Relaxed structures from a DFT study of randomly placed Sb atoms on Ta sites in Ta (Im-3m); 12.0 per 100 lattice sites

They can include metastable forms, forms that only their symmetry keeps from distorting, and reference structures, such as a clean host or a free molecule. Many lattices were held, and may come from another functional. Learned potentials proposed many of the starting structures, and made any amorphous part.

A periodic cell (24 Sb and 176 Ta atoms), relaxed in PBEsol with the lattice free:
200
Lattice="-3.2969 -6.5733 -13.2329 3.2969 -13.1567 6.6213 -14.8053 -1.6428 4.9543" pbc="T T T"
Ta -4.97 -8.216 -11.576
Ta -3.377 -9.932 -10
Ta -6.579 -9.823 -9.933
Ta -3.445 -6.567 -9.909
Ta -6.578 -6.528 -9.949
Sb -1.613 -14.944 -8.33
Ta -8.119 -11.49 -8.254
Ta -4.965 -11.53 -8.281
Ta -1.71 -11.524 -8.313
Sb -1.83 -8.333 -8.335
Ta -11.594 -8.208 -8.328
Ta -8.198 -8.165 -8.325
Ta -4.962 -8.222 -8.253
Ta -4.961 -4.878 -8.273
Ta -14.78 -8.276 -8.248
Ta -6.579 -6.585 -6.652
Ta -3.285 -16.461 -6.58
Ta -9.893 -13.162 -6.648
Ta -3.337 -13.151 -6.611
Ta -6.611 -13.095 -6.564
Ta -13.15 -9.899 -6.579
Ta -6.573 -9.852 -6.61
Ta -3.336 -9.939 -6.58
Ta -16.481 -9.823 -6.575
Sb -9.869 -9.834 -6.643
Ta -13.193 -6.598 -6.607
Ta -9.869 -6.626 -6.616
Ta -3.31 -6.523 -6.629
Ta -0.022 -19.693 -6.545
Ta -6.652 -16.491 -6.544
Sb -13.137 -13.103 -6.514
Ta -1.55 -8.309 -5.08
Ta -8.251 -18.105 -4.976
Ta -1.674 -18.054 -4.966
Ta -14.8 -14.834 -4.952
Ta -4.949 -14.799 -4.952
Ta -1.666 -14.81 -5.041
Ta -8.187 -14.716 -4.952
Ta -1.681 -11.524 -4.991
Ta -4.99 -8.27 -5.029
Ta -8.186 -5.006 -5.019
Ta -5.009 -4.882 -5.006
Ta -1.693 -4.789 -4.97
Ta -5.023 -18.078 -4.941
Ta -11.471 -14.811 -4.869
Ta -14.803 -11.457 -4.911
Ta -11.453 -11.464 -4.87
Ta -8.206 -11.522 -4.915
Ta -4.947 -11.52 -4.934
Ta -14.708 -8.294 -4.898
Ta -11.56 -8.193 -4.899
Ta -8.174 -8.153 -4.907
Ta -13.096 -13.102 -3.379
Sb -3.261 -6.621 -3.446
Ta -16.549 -6.42 -3.418
Ta -9.914 -19.728 -3.31
Ta -6.604 -19.732 -3.294
Ta -13.107 -16.519 -3.331
Ta -6.59 -16.428 -3.3
Ta -3.337 -16.45 -3.33
Ta -0.083 -16.306 -3.296
Ta -9.824 -13.17 -3.293
Ta -3.275 -13.17 -3.341
Ta -6.537 -13.136 -3.271
Sb -0.015 -13.144 -3.306
Ta -6.578 -9.876 -3.318
Ta -0.035 -9.913 -3.319
Ta -9.817 -9.832 -3.275
Ta -3.28 -9.842 -3.343
Ta -9.862 -6.56 -3.319
Ta -6.553 -6.591 -3.308
Ta -13.111 -6.51 -3.337
Ta -6.609 -3.318 -3.316
Ta -3.356 -3.309 -3.313
Ta -13.111 -9.865 -3.229
Sb -9.789 -16.423 -3.142
Ta -4.964 -18.107 -1.664
Sb -14.642 -14.669 -1.695
Ta -14.812 -11.655 -1.708
Ta -11.406 -11.549 -1.747
Ta -4.906 -11.488 -1.656
Ta -4.95 -8.264 -1.675
Ta -1.61 -8.296 -1.685
Ta -11.401 -8.166 -1.661
Sb -14.905 -7.955 -1.73
Ta -14.815 -4.892 -1.674
Ta -4.965 -4.942 -1.663
Ta -1.612 -4.945 -1.659
Sb -1.669 -1.613 -1.665
Ta -14.766 -18.195 -1.64
Ta -8.187 -18.192 -1.579
Ta -11.536 -18.114 -1.595
Ta -4.921 -14.792 -1.647
Ta -1.711 -14.797 -1.62
Ta -11.553 -14.748 -1.603
Ta -8.202 -11.511 -1.649
Ta -1.707 -11.471 -1.625
Ta -8.198 -8.201 -1.642
Ta -11.538 -4.985 -1.614
Ta -8.159 -4.995 -1.598
Ta -8.123 -14.728 -1.55
Sb -13.119 -10.005 -0.114
Ta -13.124 -16.467 -0.032
Ta -6.581 -16.47 -0.028
Ta -9.861 -16.425 0.01
Ta -3.327 -16.449 -0.025
Ta -0.015 -16.402 -0.004
Ta -9.847 -13.149 0.004
Ta -6.559 -13.122 0.018
Ta -3.271 -13.15 0.008
Ta -9.837 -9.887 0.008
Ta -6.6 -9.875 -0.022
Ta -3.287 -9.863 -0.013
Ta -0.025 -9.92 0.03
Ta -9.868 -6.578 0.009
Ta -6.545 -6.594 0.027
Ta -13.141 -6.54 0.009
Ta -9.868 -3.297 -0.042
Ta -6.564 -3.286 0.003
Ta -3.295 -3.311 0.02
Ta 0.043 -3.283 0.034
Sb -0.021 -13.151 0.143
Ta -13.053 -13.082 0.057
Sb -3.285 -6.613 0.085
Ta -0.044 -6.517 0.068
Sb -13.135 -19.761 0.179
Ta -8.25 -18.131 1.567
Ta -8.22 -14.796 1.599
Ta -4.919 -14.808 1.555
Ta -4.992 -11.492 1.642
Ta -4.951 -8.381 1.635
Ta -11.586 -8.299 1.552
Ta -8.222 -8.247 1.618
Ta -14.862 -8.137 1.607
Ta -8.21 -4.879 1.591
Ta -11.607 -4.809 1.562
Ta -4.942 -4.797 1.63
Ta -11.445 -18.011 1.674
Ta -1.7 -14.92 1.695
Ta 1.659 -14.865 1.712
Ta -11.504 -14.78 1.67
Ta -11.46 -11.51 1.694
Ta -8.222 -11.502 1.674
Ta 1.668 -11.502 1.746
Ta -1.702 -11.421 1.67
Ta -1.601 -8.29 1.702
Ta -14.777 -4.952 1.653
Ta -1.645 -4.894 1.669
Ta -8.196 -1.709 1.719
Ta -4.964 -1.633 1.666
Sb -10.062 -6.53 3.146
Ta -3.342 -6.529 3.21
Ta -9.881 -16.455 3.292
Sb -6.555 -16.482 3.299
Ta -13.146 -16.423 3.325
Ta -13.097 -13.169 3.314
Ta -9.843 -13.204 3.272
Ta -6.554 -13.199 3.333
Sb -3.295 -13.165 3.337
Ta -0.076 -13.109 3.292
Ta -6.592 -9.855 3.335
Ta -3.34 -9.91 3.275
Ta -0.019 -9.935 3.278
Sb -13.277 -9.783 3.34
Ta -9.87 -9.832 3.283
Ta -13.169 -6.579 3.298
Sb -6.46 -6.556 3.27
Ta 0.016 -6.569 3.314
Ta -9.878 -3.331 3.309
Ta -6.571 -3.302 3.339
Ta -13.211 -3.244 3.329
Ta -8.355 -8.129 4.809
Ta -8.313 -14.833 4.919
Ta -8.222 -11.517 4.895
Ta 1.65 -11.528 4.942
Ta -4.786 -8.186 4.929
Ta -8.283 -4.955 4.877
Ta -4.843 -14.908 5.01
Ta -1.629 -14.861 5.01
Ta -11.499 -14.779 4.994
Ta -4.943 -11.49 4.971
Ta -1.626 -11.474 5.031
Ta -11.525 -8.193 5.023
Sb -1.777 -8.233 4.952
Ta -11.602 -4.849 5.005
Sb -11.354 -11.611 5.083
Sb -6.591 -9.683 6.462
Ta -9.913 -16.442 6.591
Sb -6.575 -13.292 6.58
Ta -3.3 -13.158 6.62
Ta -13.167 -9.862 6.59
Ta -9.796 -9.772 6.632
Ta -13.136 -6.577 6.633
Ta -9.718 -13.209 6.695
Ta -0.026 -13.099 6.662
Ta -11.505 -14.797 8.193
Ta -11.413 -11.509 8.17
Ta -8.113 -11.379 8.196
Ta -8.173 -14.959 8.302
Sb -9.782 -13.171 9.818

A periodic cell (24 Sb and 176 Ta atoms), relaxed in PBEsol with the lattice free:
200
Lattice="-0.0085 -6.5821 -13.193 -13.2139 -6.5917 3.2945 -6.6137 13.1859 -6.6114" pbc="T T T"
Sb -8.239 4.915 -18.164
Ta -16.525 0.015 -16.485
Ta -13.253 0.038 -16.48
Ta -9.89 0.037 -16.454
Ta -3.33 0.006 -16.472
Ta -13.223 3.301 -16.487
Ta -9.945 3.26 -16.48
Ta -6.591 6.64 -16.472
Ta -6.547 3.301 -16.446
Ta -18.198 -1.578 -14.883
Ta -14.863 -1.596 -14.855
Ta -11.614 1.606 -14.876
Ta -8.199 1.621 -14.876
Ta -8.229 4.939 -14.942
Ta -11.581 4.967 -14.909
Ta -11.585 -1.658 -14.822
Ta -8.323 -1.598 -14.79
Ta -4.957 -1.621 -14.813
Ta -18.237 1.562 -14.817
Ta -14.806 1.586 -14.769
Ta -4.992 1.59 -14.796
Ta -4.969 4.958 -14.834
Sb -16.536 -3.282 -13.178
Ta -13.242 -3.295 -13.162
Ta -9.951 -3.327 -13.199
Ta -6.646 -3.348 -13.222
Ta -3.333 -3.302 -13.184
Ta -16.526 -0.005 -13.183
Ta -13.225 -0.003 -13.195
Ta -9.945 0.007 -13.216
Ta -6.62 -0.013 -13.198
Ta -3.359 -0.045 -13.217
Ta -16.527 3.323 -13.24
Ta -13.216 3.319 -13.195
Sb -9.884 3.311 -13.225
Ta -6.581 3.303 -13.201
Sb -6.63 6.619 -13.193
Ta -13.366 -6.522 -13.114
Ta -9.772 6.471 -13.142
Ta -11.602 -5.049 -11.602
Ta -8.39 -5.042 -11.608
Ta -4.852 -4.995 -11.597
Ta -11.622 -1.566 -11.601
Ta -8.294 -1.606 -11.624
Ta -4.927 -1.64 -11.61
Ta -11.561 1.61 -11.569
Ta -18.168 1.691 -11.61
Ta -14.889 1.652 -11.59
Ta -4.967 1.663 -11.562
Ta -14.903 4.951 -11.561
Ta -11.6 -8.281 -11.5
Ta -4.947 -8.298 -11.516
Ta -14.895 -8.249 -11.537
Ta -8.264 -8.249 -11.508
Ta -14.876 -4.948 -11.453
Ta -1.671 -4.939 -11.543
Ta -14.837 -1.601 -11.485
Ta -1.693 -1.64 -11.51
Ta -8.237 1.591 -11.549
Ta -11.598 4.938 -11.529
Ta -4.93 4.943 -11.507
Ta -8.259 8.297 -11.528
Ta -8.205 4.905 -11.447
Sb -6.662 -3.393 -10.154
Ta -13.196 -3.271 -9.956
Ta -16.569 0.068 -9.959
Ta -6.601 0.07 -9.964
Ta -16.607 3.249 -9.998
Ta -13.272 3.221 -9.983
Ta -9.858 3.221 -9.965
Ta -13.223 6.615 -9.957
Ta -9.823 6.612 -9.977
Ta -13.268 -9.89 -9.873
Ta -13.186 -6.652 -9.913
Ta -9.934 -6.617 -9.908
Ta -6.629 -6.592 -9.948
Ta -3.271 -6.612 -9.923
Ta -16.597 -3.261 -9.876
Ta -3.355 -3.32 -9.926
Sb -10.043 -3.247 -9.918
Ta -9.889 -0.016 -9.892
Ta -3.389 -0.006 -9.858
Ta -13.175 0.093 -9.912
Ta -19.783 3.255 -9.856
Ta -6.576 3.305 -9.915
Ta -6.579 6.621 -9.88
Ta -6.578 9.961 -9.938
Sb -9.883 -9.906 -9.722
Sb -11.521 4.885 -8.432
Ta -8.174 8.343 -8.357
Sb -14.884 -5.023 -8.277
Ta -8.283 -4.916 -8.255
Ta -1.707 -4.893 -8.277
Ta -8.139 -1.613 -8.257
Sb -14.866 -1.504 -8.262
Ta -14.906 1.689 -8.273
Ta -11.569 1.698 -8.286
Ta -8.312 1.691 -8.331
Ta -4.879 1.779 -8.309
Ta -8.235 4.935 -8.275
Ta -18.158 4.974 -8.274
Sb -15.02 4.96 -8.329
Ta -11.631 -8.198 -8.195
Ta -8.179 -8.157 -8.214
Ta -11.598 -4.959 -8.232
Sb -1.56 -1.663 -8.229
Ta -11.61 -1.571 -8.192
Sb -5.02 -1.602 -8.203
Ta -18.132 1.697 -8.208
Ta -4.96 4.985 -8.235
Ta -11.52 8.103 -8.193
Ta -4.98 8.256 -8.232
Sb -4.823 -5.155 -8.12
Ta -9.94 -3.291 -6.659
Ta -13.226 3.308 -6.658
Ta -9.933 9.862 -6.655
Ta -6.547 9.895 -6.653
Ta -13.196 -9.935 -6.643
Ta -13.172 -6.61 -6.62
Ta -9.945 -6.592 -6.624
Ta -6.597 -3.41 -6.573
Ta -16.497 -3.264 -6.594
Ta -13.208 -3.258 -6.595
Ta -3.335 -3.258 -6.552
Ta -13.203 0.143 -6.565
Ta -10.004 0.056 -6.644
Ta -3.256 0.091 -6.582
Sb -6.572 0.41 -6.552
Ta -16.555 3.302 -6.554
Ta -9.927 3.275 -6.589
Ta -3.294 3.338 -6.62
Ta -6.624 3.365 -6.597
Ta -13.222 6.531 -6.617
Ta -6.607 6.621 -6.6
Ta -6.628 -6.643 -6.543
Ta -16.576 0.088 -6.546
Ta -16.553 6.659 -6.548
Sb -9.663 6.788 -6.55
Ta -11.667 -4.998 -5.057
Sb -8.259 -1.559 -5.095
Ta -11.565 -8.248 -4.964
Ta -8.237 -5.007 -5.022
Ta -4.868 -5.04 -5.013
Ta -14.871 -4.925 -4.983
Ta -14.884 -1.603 -4.969
Ta -11.628 -1.6 -5.005
Ta -4.92 -1.597 -5.01
Ta -1.648 -1.624 -4.979
Ta -14.917 1.716 -4.96
Ta -8.272 4.945 -4.965
Ta -18.167 4.995 -4.959
Ta -4.943 5.005 -4.972
Ta -4.997 8.209 -4.982
Ta -11.574 1.698 -4.928
Ta -8.391 1.742 -4.931
Ta -4.815 1.742 -4.869
Ta -14.894 4.971 -4.934
Ta -14.789 8.176 -4.925
Ta -11.575 8.27 -4.93
Ta -8.154 8.357 -4.857
Sb -11.651 4.837 -4.779
Ta -9.984 -6.515 -3.374
Sb -10.047 -3.462 -3.421
Ta -13.264 -3.303 -3.355
Ta -13.32 0.093 -3.415
Ta -13.17 -6.515 -3.268
Sb -6.4 -3.443 -3.269
Ta -3.299 -3.307 -3.335
Ta -16.524 0.033 -3.32
Ta -9.924 0.012 -3.294
Ta -6.595 0.005 -3.303
Ta -3.297 -0.008 -3.329
Ta -16.549 3.321 -3.301
Ta -3.265 3.336 -3.29
Ta -6.611 6.584 -3.304
Ta -13.352 3.232 -3.198
Ta -9.898 3.254 -3.224
Sb -6.642 3.305 -3.248
Ta -8.257 -1.78 -1.785
Ta -8.222 -4.982 -1.678
Ta -14.866 -4.9 -1.654
Ta -4.872 -1.681 -1.661
Ta -14.921 -1.613 -1.661
Ta -1.671 -1.645 -1.674
Sb -11.84 -1.467 -1.67
Ta -4.872 1.646 -1.68
Ta -11.629 -4.996 -1.593
Ta -14.9 1.624 -1.65
Ta -11.614 1.64 -1.618
Ta -8.371 1.556 -1.638
Ta -1.66 1.628 -1.64
Sb -6.586 -0.063 -0.054
Ta -13.233 -6.59 -0.012
Sb -9.807 -3.368 0.036
Ta -13.281 -3.321 0.009
Ta -6.594 -3.341 -0.017
Ta -9.936 -0.119 -0.026
Ta -3.298 0.002 -0.033
Ta -11.614 -4.91 1.668
Ta -13.197 -6.556 3.257

A periodic cell (24 Sb and 176 Ta atoms), relaxed in PBEsol with the lattice free:
200
Lattice="-0.024 -6.587 13.2307 -0.0071 -13.1866 -6.6215 16.4923 0.0192 -0.0205" pbc="T T T"
Ta 6.609 -13.201 -6.564
Sb 3.501 -13.28 -6.323
Ta 1.725 -11.48 -4.973
Ta 14.858 -11.509 -4.969
Ta 11.41 -11.615 -4.888
Sb 8.261 -11.526 -4.927
Ta 5.038 -11.492 -4.823
Ta 13.146 -13.163 -3.358
Sb 0.076 -13.162 -3.34
Ta 3.334 -13.204 -3.295
Ta 9.86 -13.232 -3.26
Ta 0 -9.867 -3.311
Ta 3.328 -9.875 -3.304
Ta 13.17 -9.882 -3.316
Ta 9.902 -9.805 -3.282
Ta 3.328 -6.616 -3.273
Ta 6.595 -6.59 -3.292
Ta 13.192 -6.57 -3.314
Ta 16.433 -6.616 -3.273
Ta 9.884 -6.545 -3.291
Ta 6.61 -13.249 -3.197
Ta 6.63 -9.84 -3.218
Ta 14.87 -14.749 -1.771
Ta 11.504 -14.801 -1.714
Ta 1.751 -11.525 -1.655
Ta 11.514 -11.501 -1.709
Ta 14.806 -11.471 -1.687
Ta 1.684 -8.23 -1.709
Ta 11.533 -8.191 -1.677
Ta 14.843 -8.238 -1.702
Ta 1.642 -4.872 -1.724
Ta 11.513 -4.891 -1.656
Ta 14.804 -4.929 -1.673
Ta 1.682 -14.884 -1.636
Ta 4.922 -14.879 -1.611
Ta 8.242 -14.832 -1.646
Ta 4.927 -11.513 -1.648
Ta 8.241 -11.507 -1.638
Ta 4.955 -8.222 -1.614
Ta 8.251 -8.193 -1.644
Ta 5.012 -5.019 -1.564
Ta 8.258 -4.957 -1.636
Ta 0.005 -13.161 -0.078
Ta 9.947 -13.093 -0.108
Ta 13.141 -13.092 -0.1
Ta 0.131 -9.951 -0.14
Ta 13.115 -9.834 -0.061
Ta 0.075 -6.487 -0.117
Ta 13.153 -6.536 -0.107
Ta 3.309 -13.173 -0.021
Ta 6.527 -13.122 -0.049
Ta 3.318 -9.867 0.034
Ta 6.574 -9.875 0.014
Ta 9.849 -9.848 -0.038
Ta 3.273 -6.578 -0.018
Ta 6.617 -6.615 0.039
Ta 9.892 -6.581 0.014
Ta 3.335 -3.27 -0.013
Ta 9.885 -3.285 0.021
Ta 13.175 -3.304 -0.008
Ta 16.426 -3.305 0.02
Ta 9.911 -0.03 -0.008
Ta 6.614 -3.351 0.079
Ta 14.771 -14.724 1.395
Sb 14.984 -8.277 1.386
Ta 11.52 -14.802 1.549
Sb 8.307 -14.726 1.48
Ta 14.868 -11.487 1.489
Ta 11.47 -11.394 1.548
Ta 1.676 -14.798 1.55
Ta 4.953 -14.821 1.601
Ta 1.632 -11.555 1.617
Ta 4.938 -11.543 1.639
Ta 1.643 -8.229 1.617
Ta 4.944 -8.238 1.645
Ta 11.481 -8.22 1.6
Ta 1.656 -4.904 1.615
Ta 11.485 -4.916 1.593
Ta 14.831 -4.876 1.557
Ta 1.663 -1.73 1.634
Ta 11.528 -1.653 1.64
Ta 14.789 -1.644 1.637
Ta 8.231 -11.518 1.651
Ta 8.222 -8.23 1.68
Ta 8.246 -4.965 1.664
Ta 4.97 -4.942 1.66
Ta 8.255 -1.694 1.684
Ta 5.083 -1.766 1.811
Sb 16.396 -16.38 2.984
Ta 16.335 -13.248 3.14
Sb 13.1 -13.03 3.103
Ta 16.468 -6.482 3.136
Sb 6.375 -16.754 3.206
Ta 3.316 -16.485 3.234
Ta 3.348 -13.282 3.203
Ta 3.303 -9.918 3.239
Ta 16.407 -9.877 3.217
Ta 13.213 -9.805 3.244
Ta 3.351 -6.54 3.211
Ta 13.214 -16.361 3.305
Ta 6.597 -13.098 3.297
Ta 9.902 -13.107 3.289
Ta 6.562 -9.881 3.297
Ta 9.849 -9.918 3.251
Ta 6.553 -6.628 3.328
Ta 9.826 -6.591 3.29
Sb 13.178 -6.488 3.265
Ta 0.001 -3.308 3.267
Ta 3.288 -3.314 3.31
Ta 9.889 -3.308 3.318
Ta 13.186 -3.274 3.284
Ta 9.995 -16.241 3.38
Ta 6.636 -3.349 3.373
Sb 1.529 -11.667 4.735
Ta 5.006 -14.892 4.84
Sb 1.605 -8.136 4.834
Ta 11.48 -18.131 4.895
Ta 14.854 -18.057 4.933
Ta 1.602 -14.854 4.894
Ta 11.632 -14.781 4.938
Ta 4.923 -11.543 4.933
Ta 14.805 -11.459 4.899
Ta 11.539 -11.447 4.94
Ta 4.894 -8.272 4.949
Ta 14.9 -8.213 4.912
Ta 1.629 -4.951 4.942
Ta 14.958 -4.992 4.893
Ta 11.439 -4.935 4.912
Ta 4.848 -18.228 5.041
Sb 1.684 -18.011 4.99
Ta 8.185 -18.044 5.01
Sb 8.121 -14.831 5.05
Ta 8.22 -11.513 4.955
Ta 8.201 -8.279 4.973
Ta 4.901 -4.99 4.956
Ta 8.227 -4.974 4.977
Sb 14.789 -14.768 5.118
Sb 11.362 -8.344 5.053
Sb 13.273 -3.255 6.374
Ta 9.93 -16.487 6.544
Ta 0.005 -3.299 6.544
Ta 13.14 -19.732 6.594
Ta 16.367 -19.666 6.604
Ta 3.367 -16.407 6.63
Sb 3.466 -13.388 6.61
Ta 6.534 -13.15 6.646
Ta 16.436 -13.137 6.615
Ta 0.023 -9.919 6.563
Ta 3.281 -9.946 6.554
Ta 6.505 -9.92 6.591
Ta 13.241 -9.843 6.578
Ta 3.269 -6.659 6.625
Ta 6.58 -6.618 6.597
Ta 13.21 -6.625 6.584
Ta 16.446 -6.568 6.634
Ta 9.823 -6.53 6.58
Ta 6.555 -3.353 6.6
Ta 9.85 -3.358 6.558
Ta 3.298 -3.347 6.61
Ta 6.491 -16.48 6.698
Ta 13.124 -13.032 6.708
Ta 9.786 -9.92 6.708
Sb 12.986 -16.619 6.771
Ta 0.052 -16.448 6.772
Sb 10.005 -13 6.752
Ta 14.797 -11.519 8.239
Ta 8.167 -8.266 8.229
Ta 4.96 -8.24 8.21
Ta 14.8 -8.173 8.215
Ta 4.823 -5.083 8.166
Ta 1.658 -5.011 8.204
Ta 14.775 -4.941 8.187
Ta 1.612 -14.815 8.269
Ta 8.23 -14.783 8.262
Ta 11.486 -14.796 8.349
Ta 14.786 -14.803 8.287
Ta 4.957 -11.556 8.256
Ta 8.138 -11.474 8.34
Ta 1.595 -8.294 8.318
Ta 11.518 -8.219 8.276
Ta 8.25 -4.954 8.274
Sb 11.51 -4.939 8.332
Ta 5.022 -14.876 8.374
Sb 1.496 -11.511 8.399
Ta 11.581 -11.373 8.375
Ta 13.194 -9.786 9.926
Ta 16.222 -9.837 9.878
Ta 3.239 -6.637 9.88
Ta 6.56 -6.595 9.945
Ta 13.264 -6.53 9.936
Ta 16.463 -6.539 9.877
Ta 6.585 -9.88 9.954
Sb 3.564 -9.847 10.013
Ta 9.872 -9.843 9.954
Sb 9.681 -6.75 10.101
Sb 1.406 -8.303 11.596
Ta 5.066 -8.164 11.639
Ta 11.588 -8.232 11.619
Ta 14.785 -8.158 11.604
Ta 8.105 -8.334 11.72
